r²SCAN run on carbon [Fd-3m], Mg_C defect, neutral charge state, spin magnetic moment 2 μB (remark: rough, as its spin state depends on the k-points; rough, as a distortion around the defect is nearly unstable; sensitive to a small gap between the defect's levels) finished: smallest eigenvalue of the on-site force-constant matrix of Mg = 23.1 eV/Å², Mg self-force constant in the principal direction of intermediate stiffness = 23.1 eV/Å², Mg self-force constant along the stiffest principal axis = 31.0 eV/Å²